{"compound": "NbZr2", "space_group": "#12", "method": "DFT (r2SCAN)", "remark": "metallic, and in good metals electrons carry most of the heat", "bulk over shear modulus": 3.15, "longitudinal sound speed [km/s]": 4.60, "transverse sound speed [km/s]": 2.17, "mean sound speed [km/s]": 2.44, "Debye temperature [K]": 262, "minimum lattice thermal conductivity [W/(m K)]": 0.65}
{"compound": "Cu3S3Y", "space_group": "#148", "method": "DFT (r2SCAN)", "bulk modulus [GPa]": 84}